According to r²SCAN+rVV10, a surface Mo atom (bonded to O and 10 Mo, and to O of the adsorbate; 1.1 Å below the adsorbate-free surface's top heavy atom) beside intact adsorbed MeOH on 0.5 ML O(3-fold hollow)/Mo(110)-(2×1) (surface coverage 0.89 nm⁻²) has a bond length Mo-O of 2.04 Å, a shortest bond length Mo-Mo of 2.59 Å, a longest bond length Mo-Mo of 3.18 Å and a bond length Mo-O (to the adsorbate) of 2.41 Å.